DFT results

1. monoclinic YAgS₂ [No. 10]: PET-OMAD-S (machine-learned potential) formation energy -1.37 eV/atom
2. hexagonal Fe₃GaZn₂ [No. 191]: DFT (LDA) (remark: not the ground state; doubtful: it includes the strain energy of another functional's geometry) formation energy 0.16 eV/atom
3. trigonal In₂CH₂ [No. 164]: TM formation energy 0.64 eV/atom
4. monoclinic ordered CaS₀.₈Se₀.₂ [No. 12]: DFT (LDA) formation energy -2.32 eV/atom